First-principles data

AlMe3 adsorbed on bare α-Al2O3(0001), intact molecule, surface coverage 0.73 nm^-2 by r2SCAN+rVV10 (remark: not checked against measurements; counts from the monomer, though the vapour can be largely dimers; at best metastable, as a reacted form is lower in r2SCAN+rVV10) => E_slab+ads − E_slab − E_ads,free -3.96 eV